Computed values

TPSS run on NbFeO₄ (space group Pnc2), in the unit cell of ScNbO₄ finished: magnetization M = 0.83 Bohr magnetons per atom